Relaxed structures from a DFT study of these cases:
- the reaction C2H5S* → C2H5* + S* at a full inhibitor layer of diethyl sulfide (bound by Et2S → C2H5S* + C2H5*; 2.5 per nm²) on bare Ru(0001)
- the reaction C2H5S* → C2H4 + SH* at a full inhibitor layer of diethyl sulfide (bound by Et2S → C2H5S* + C2H5*; 2.5 per nm²) on bare Ru(0001)

They can include metastable forms and reference structures, such as a clean host or a free molecule. Learned potentials proposed many of the starting structures, and made any amorphous part.

A slab (C16H40Ru100S4), relaxed in r2SCAN+rVV10 with the first 50 atoms held:
160
Lattice="13.485 0 0 -6.7425 11.6784 0 0 0 27.5" pbc="T T F"
Ru 0 1.557 6
Ru 2.697 1.557 6
Ru 5.394 1.557 6
Ru 8.091 1.557 6
Ru 10.788 1.557 6
Ru -1.349 3.893 6
Ru 1.348 3.893 6
Ru 4.045 3.893 6
Ru 6.742 3.893 6
Ru 9.439 3.893 6
Ru -2.697 6.229 6
Ru 0 6.229 6
Ru 2.697 6.229 6
Ru 5.394 6.229 6
Ru 8.091 6.229 6
Ru -4.046 8.564 6
Ru -1.349 8.564 6
Ru 1.348 8.564 6
Ru 4.045 8.564 6
Ru 6.742 8.564 6
Ru -5.394 10.9 6
Ru -2.697 10.9 6
Ru 0 10.9 6
Ru 2.697 10.9 6
Ru 5.394 10.9 6
Ru 1.348 0.779 8.126
Ru 4.045 0.779 8.126
Ru 6.742 0.779 8.126
Ru 9.439 0.779 8.126
Ru 12.136 0.779 8.126
Ru 0 3.114 8.126
Ru 2.697 3.114 8.126
Ru 5.394 3.114 8.126
Ru 8.091 3.114 8.126
Ru 10.788 3.114 8.126
Ru -1.349 5.45 8.126
Ru 1.348 5.45 8.126
Ru 4.045 5.45 8.126
Ru 6.742 5.45 8.126
Ru 9.439 5.45 8.126
Ru -2.697 7.786 8.126
Ru 0 7.786 8.126
Ru 2.697 7.786 8.126
Ru 5.394 7.786 8.126
Ru 8.091 7.786 8.126
Ru -4.046 10.121 8.126
Ru -1.349 10.121 8.126
Ru 1.348 10.121 8.126
Ru 4.045 10.121 8.126
Ru 6.742 10.121 8.126
Ru 0 1.551 10.233
Ru 5.395 1.568 10.249
Ru 10.782 1.557 10.238
Ru 4.048 3.905 10.228
Ru 6.733 3.883 10.247
Ru -2.695 6.229 10.248
Ru 0 6.231 10.221
Ru 2.696 6.225 10.243
Ru 8.101 6.226 10.245
Ru -4.046 8.563 10.241
Ru -1.351 8.561 10.243
Ru 4.048 8.562 10.234
Ru -2.694 10.892 10.246
Ru 5.384 10.907 10.244
Ru 2.689 1.554 10.268
Ru 8.099 1.555 10.266
Ru -1.357 3.9 10.255
Ru 1.345 3.896 10.254
Ru 9.442 3.893 10.259
Ru 5.389 6.23 10.257
Ru 6.74 8.549 10.256
Ru 1.334 8.567 10.27
Ru -5.385 10.909 10.256
Ru -0.006 10.897 10.251
Ru 2.703 10.92 10.252
Ru 4.04 0.745 12.296
Ru 1.363 0.763 12.342
Ru 6.725 0.775 12.283
Ru 12.097 0.759 12.323
Ru -0.011 3.107 12.307
Ru 2.72 3.145 12.3
Ru 5.373 3.137 12.304
Ru 8.105 3.122 12.301
Ru 10.773 3.119 12.289
Ru -1.4 5.417 12.348
Ru 1.344 5.448 12.323
Ru 4.037 5.376 12.33
Ru 9.395 5.373 12.338
Ru 6.772 5.461 12.291
Ru -2.706 7.791 12.321
Ru -0.015 7.83 12.344
Ru 2.69 7.77 12.31
Ru 5.415 7.757 12.339
Ru 8.069 7.784 12.323
Ru -4.055 10.136 12.322
Ru 1.349 10.127 12.295
Ru 4.057 10.119 12.304
Ru 6.74 10.116 12.262
Ru -1.31 10.194 12.337
Ru 9.421 0.749 12.371
S -0.04 1.559 14.006
S -0.007 6.241 13.994
S -4.114 8.601 14.03
S 4.021 8.555 14.004
C 4.06 4.061 14.052
C 8.239 4.699 14.07
C -1.307 11.534 14.066
H 4.504 0.496 14.236
H 6.263 0.632 14.195
H 3.191 3.329 14.201
H 4.969 3.363 14.203
H 7.989 3.594 14.212
H 7.224 5.19 14.245
C 9.14 0.122 14.416
H 1.703 10.929 14.495
H 3.38 11.397 14.682
H 7.756 1.603 15.265
H 10.026 4.501 15.276
C 4.037 4.936 15.312
C 9.086 5.056 15.298
H 3.134 5.551 15.313
H 4.896 5.61 15.324
H 9.336 6.117 15.299
H -2.012 9.929 15.338
H -0.262 10.084 15.299
C -1.196 10.65 15.314
C 8.745 1.175 15.446
H 9.458 2.004 15.432
H -5.739 10.594 15.401
H 1.41 3.441 15.712
C -0.014 1.831 15.833
C 0.128 6.398 15.828
C 3.927 8.784 15.832
C -4.495 8.89 15.83
H 5.245 10.486 15.825
H -4.086 11.008 15.822
H -1.395 7.907 15.933
H 2.136 1.86 16.006
H -0.891 2.45 16.038
H 0.988 7.053 15.986
H 3.005 9.346 16
H 8.198 8.18 16.073
H 6.054 8.943 16.105
C -4.906 10.328 16.055
C 1.281 2.497 16.245
H 4.052 4.333 16.23
H 8.56 4.819 16.233
H 0.362 5.4 16.205
H -1.983 6.273 16.247
H -1.228 11.245 16.236
H -0.15 0.853 16.297
H 3.83 7.786 16.263
C 5.154 9.518 16.325
C -1.15 6.958 16.411
H -3.597 8.615 16.387
H 8.742 0.755 16.462
H -5.208 10.479 17.097
H 1.285 2.695 17.32
H 5.098 9.684 17.404
H -1.039 7.125 17.486

A slab (C14H36Ru100S4), relaxed in r2SCAN+rVV10 with the first 50 atoms held:
154
Lattice="13.485 0 0 -6.7425 11.6784 0 0 0 27.5" pbc="T T F"
Ru 0 1.557 6
Ru 2.697 1.557 6
Ru 5.394 1.557 6
Ru 8.091 1.557 6
Ru 10.788 1.557 6
Ru -1.349 3.893 6
Ru 1.348 3.893 6
Ru 4.045 3.893 6
Ru 6.742 3.893 6
Ru 9.439 3.893 6
Ru -2.697 6.229 6
Ru 0 6.229 6
Ru 2.697 6.229 6
Ru 5.394 6.229 6
Ru 8.091 6.229 6
Ru -4.046 8.564 6
Ru -1.349 8.564 6
Ru 1.348 8.564 6
Ru 4.045 8.564 6
Ru 6.742 8.564 6
Ru -5.394 10.9 6
Ru -2.697 10.9 6
Ru 0 10.9 6
Ru 2.697 10.9 6
Ru 5.394 10.9 6
Ru 1.348 0.779 8.126
Ru 4.045 0.779 8.126
Ru 6.742 0.779 8.126
Ru 9.439 0.779 8.126
Ru 12.136 0.779 8.126
Ru 0 3.114 8.126
Ru 2.697 3.114 8.126
Ru 5.394 3.114 8.126
Ru 8.091 3.114 8.126
Ru 10.788 3.114 8.126
Ru -1.349 5.45 8.126
Ru 1.348 5.45 8.126
Ru 4.045 5.45 8.126
Ru 6.742 5.45 8.126
Ru 9.439 5.45 8.126
Ru -2.697 7.786 8.126
Ru 0 7.786 8.126
Ru 2.697 7.786 8.126
Ru 5.394 7.786 8.126
Ru 8.091 7.786 8.126
Ru -4.046 10.121 8.126
Ru -1.349 10.121 8.126
Ru 1.348 10.121 8.126
Ru 4.045 10.121 8.126
Ru 6.742 10.121 8.126
Ru 0.001 1.552 10.234
Ru 5.394 1.568 10.248
Ru 10.782 1.558 10.237
Ru 4.047 3.905 10.227
Ru 6.733 3.882 10.246
Ru -2.694 6.229 10.245
Ru 0 6.231 10.223
Ru 2.697 6.228 10.25
Ru 5.391 6.227 10.249
Ru 8.103 6.227 10.248
Ru -4.044 8.563 10.242
Ru -1.349 8.561 10.24
Ru 4.049 8.562 10.234
Ru 5.384 10.907 10.247
Ru 2.689 1.555 10.266
Ru 8.1 1.554 10.267
Ru -1.357 3.9 10.254
Ru 1.345 3.897 10.256
Ru 9.442 3.894 10.259
Ru 6.74 8.548 10.252
Ru 1.336 8.568 10.276
Ru -5.385 10.91 10.255
Ru -2.695 10.889 10.25
Ru -0.006 10.895 10.253
Ru 2.701 10.92 10.25
Ru 4.042 0.747 12.294
Ru 1.362 0.764 12.341
Ru 6.724 0.776 12.283
Ru 12.096 0.76 12.322
Ru -0.012 3.108 12.309
Ru 2.718 3.146 12.301
Ru 5.373 3.137 12.304
Ru 8.106 3.12 12.301
Ru 10.773 3.119 12.289
Ru -1.401 5.418 12.346
Ru 1.343 5.448 12.324
Ru 4.04 5.377 12.329
Ru 9.393 5.375 12.341
Ru 6.769 5.458 12.289
Ru -2.709 7.792 12.318
Ru -0.017 7.831 12.343
Ru 2.692 7.77 12.318
Ru 5.412 7.756 12.326
Ru 8.069 7.782 12.319
Ru -4.058 10.137 12.324
Ru 1.351 10.132 12.301
Ru 4.06 10.117 12.301
Ru 6.739 10.114 12.259
Ru -1.315 10.193 12.341
Ru 9.424 0.744 12.37
S -0.034 1.553 14.003
C 4.066 4.057 14.048
S -0.013 6.244 13.994
S -4.093 8.584 14.039
S 4.079 8.561 14.009
C 8.229 4.699 14.065
C -1.334 11.536 14.058
H 4.484 0.52 14.211
H 6.25 0.621 14.183
H 3.189 3.333 14.199
H 4.968 3.351 14.199
H 7.989 3.589 14.201
H 7.206 5.179 14.23
C 9.133 0.08 14.401
H 1.702 10.879 14.473
H 3.372 11.359 14.677
H 7.74 1.56 15.237
H 10.01 4.548 15.29
C 4.057 4.932 15.309
C 9.044 5.058 15.313
H 3.171 5.571 15.308
H 4.935 5.583 15.322
H 9.238 6.131 15.348
H -0.376 10.052 15.323
C -1.263 10.688 15.333
C 8.722 1.125 15.435
H 9.44 1.95 15.441
H -4.214 8.656 15.41
H -2.138 10.04 15.399
H 5.868 10.36 15.416
H 6.558 8.747 15.595
H 1.42 3.409 15.739
C 0.043 1.756 15.836
C 0.081 6.384 15.83
C 4.414 8.82 15.806
H 2.194 1.836 15.946
H -1.417 7.927 15.938
H 0.951 7.019 16.015
C 5.791 9.425 15.979
H -0.844 2.338 16.096
C 1.331 2.441 16.236
H 4.055 4.329 16.225
H 8.517 4.77 16.231
H 0.285 5.377 16.198
H -2.041 6.298 16.197
H 3.616 9.477 16.161
H -1.231 11.317 16.232
H -0.048 0.754 16.259
H 4.319 7.843 16.282
H 8.698 0.696 16.446
C -1.198 6.962 16.395
H 5.99 9.629 17.034
H 1.362 2.597 17.317
H -1.106 7.099 17.475
